First-principles data

compound  symmetry  functional  WF [eV]
trigonal Bi2 Hg1 (11-20) surface  P-3m1  r²SCAN  4.1